{"formula": "amorphous Si3N4 surface with 4.3 NH2 nm⁻² and 4.3 NH nm⁻²", "case": "reaction N-H* + HfCl4 → N-HfCl3* + HCl at a full inhibitor layer of butanal (bound by butanal → C4H8O*; 0.9 per nm²), slab cell with a surface area of 1.16 nm²", "xc": "r²SCAN+rVV10", "remark": "not checked against measurements; its edge-sharing tetrahedra may be unusually reactive; one patch of a glass that a learned potential made; the slab has a lower form", "ΔEr for forming the adsorbed products from the non-interacting reactants [eV]": -1.22, "overall reaction energy, separated reactants to separated products [eV]": -0.78}